Computed values

Calculations on RaSbO₂Br in Cmcm, No. 63 with r2SCAN yield a Br 4p electron count per atom (filled states) of 5.8 and a DOS-weighted average of E − E_VBM over occupied Br 4p states of -2.22 eV.